DFT results

Calculations on a neutral Fe-on-Ru antisite in Ru2FeSn (Fm-3m) (32-atom cell, from the pure elements) with r2SCAN+rVV10 (remark: doubtful: it includes the strain energy of another functional's geometry) yield a formation energy of 0.50 eV.